Calculated properties

* amorphous InGaZnO4 of low density (5.53 g/cm³), O atom (bonded to 2 In, 1 Ga and 1 Zn; 3.01 Å from the defect) at an O vacancy holding one H (charge -1; as H on metal; the missing O was bonded to 1 Ga and 3 Zn; nearest metals Zn at 2.0 Å, Ga at 2.2 Å, Zn at 2.5 Å, Zn at 2.5 Å and Zn at 2.7 Å): HSE06 on r2SCAN geometries (remark: such values missed their lab check; a learned potential made the glass; it may ionize in a larger cell; metals trap two of the electrons, and in HSE06 such forms are almost never as stable as charge +1) C_Q (e²qQ/h) of ¹⁷O -3.65 MHz